Compound & Symmetry & Theory & Result \\
\hline
Ba6 N1 P1 Sb2 & P21/c & r2SCAN+rVV10 & bulk/shear modulus ratio 2.35; longitudinal speed of sound 3.30 km/s; transverse sound velocity 1.72 km/s; mean sound velocity v_m 1.92 km/s; Debye temperature θ_D 171 K; κ_min 0.33 W m-1 K-1 \\
Ag1 B1 F5 & C2/c & r²SCAN & mean Bader effective charge Q_B of Ag 1.36 e; mean Bader effective charge Q_B of B 2.52 e; mean Bader effective charge Q_B of F -0.78 e \\
C12H13BrO2 & C2 & r2SCAN+rVV10 & elastic shear modulus 4.7 GPa; Young's modulus 12.6 GPa; Poisson coefficient 0.33; density ρ 1.68 g/cm³; bulk modulus under hydrostatic loading 12.2 GPa; universal elastic anisotropy index 1.0 \\
Ca1 Cu1 Ge2 Pd1 & I-4m2 & r²SCAN & perceptual lightness L* 73; CIE a* 12; b* 9; chroma in the CIE L*a*b* colour space 15 \\